DFT results

The reaction N-H* + HfCp(NMe2)3 → N-Hf(C5H5)(NMe2)2* + HNMe2 (HfCp(NMe2)3 = (cyclopentadienyl)tris(dimethylamido)hafnium) at a full inhibitor layer of 1,2,4-triazole (bound by triazole + NH2* → C2H2N3* + NH3; 3.4 per nm²), less one molecule per cell, on amorphous Si3N4 surface with 4.3 NH2 nm⁻² and 4.3 NH nm⁻² (1.16 nm² supercell, gas pressure 10 Pa) was studied in transition-state theory on ωB97M-V//r²SCAN+rVV10 (remark: not checked against measurements; a lower path may exist; an unconfirmed saddle; its edge-sharing tetrahedra may be unusually reactive; one patch of a glass that a learned potential made; the slab has a lower form; with estimated vibrations), where its log10 of the net rate per site in s⁻¹, ignoring competing reactions (150 °C) equals -7.5, its log10 of the net rate per site in s⁻¹, ignoring competing reactions (250 °C) equals -7.1 and its log10 of the net rate per site in s⁻¹, ignoring competing reactions (350 °C) equals -6.9.
The reaction O-H* + Hf(NEtMe)4 → O-Hf(NEtMe)3* + HNEtMe (Hf(NEtMe)4 = tetrakis(ethylmethylamido)hafnium) on hydroxylated m-ZrO2(-111) surface (4.5 bridging OH/nm²) (1.33 nm² supercell, gas pressure 10 Pa) was studied in transition-state theory on ωB97M-V//r²SCAN+rVV10 (remark: r2SCAN+rVV10 missed its lab check on sticking probabilities; includes a rearrangement of the surface; with estimated vibrations), where its log10 of the net rate per site in s⁻¹, ignoring competing reactions (150 °C) equals 4.1, its log10 of the net rate per site in s⁻¹, ignoring competing reactions (250 °C) equals 4.1, its log10 of the net rate per site in s⁻¹, ignoring competing reactions (350 °C) equals 4.0 and its log10 of the net rate per site in s⁻¹, ignoring competing reactions (450 °C) equals 4.0.
The reaction [C2H5O]* + HfCl4 → Cl* + [C2H5O]HfCl3 at a full inhibitor layer of ethanol (bound by EtOH + OH* → C2H5O* + H2O; 5.6 per nm²), less one molecule per cell, on Cu2O(100) with 5.6 bridging OH/nm² (model of native copper oxide) (1.43 nm² supercell, gas pressure 10 Pa) was studied in transition-state theory on HSE06-D3(BJ)//r²SCAN+rVV10 (remark: not checked against measurements; from a constrained structure, not a true saddle; in the adsorbed product the ligand only bridges to the surface; other bonds change too; with estimated vibrations), where its log10 of the net rate per site in s⁻¹, ignoring competing reactions (150 °C) equals 0.7, its log10 of the net rate per site in s⁻¹, ignoring competing reactions (250 °C) equals 0.6 and its log10 of the net rate per site in s⁻¹, ignoring competing reactions (350 °C) equals 0.5.
Within transition-state theory on rev-vdW-DF2//r²SCAN+rVV10, the reaction Si-H* + Ru(tmm)(CO)3 → Si-Ru(CO)3(tmm·H)* (Ru(tmm)(CO)3 = tricarbonyl(trimethylenemethane)ruthenium) on Si(100)-(2×1):H with one H per dimer atom (1.18 nm² supercell, gas pressure 10 Pa) (remark: this method missed its lab check on sticking probabilities; from a constrained structure, not a true saddle; the product can fall back, so it assumes a further step that takes 1 s; with estimated vibrations) is found to have a log10 of the net rate per site in s⁻¹, ignoring competing reactions (150 °C) of -13.4, a log10 of the net rate per site in s⁻¹, ignoring competing reactions (250 °C) of -10.7, a log10 of the net rate per site in s⁻¹, ignoring competing reactions (350 °C) of -10.0 and a log10 of the net rate per site in s⁻¹, ignoring competing reactions (450 °C) of -10.4.